First-principles data

r2SCAN+rVV10 gives the reaction O-Mn(iPr-amd)* + H2O → O-Mn(OH)* + HiPr-amd (co-reactant's ligand exchange; following O-H* + Mn(iPr-amd)2 → O-Mn(iPr-amd)* + HiPr-amd; the grafted Mn is bonded to one O and one OH of the surface; iPr-amd = N,N'-diisopropylacetamidinato) on α-cristobalite SiO2(101) with 4.9 single silanols per nm² (1.63 nm² cell) (remark: the saddle may be that of another motion) a ZPE correction to the activation barrier, relative to the adsorbed state of -0.05 eV and a zero-point energy correction to the transition-state energy relative to the separated reactants of 0.07 eV.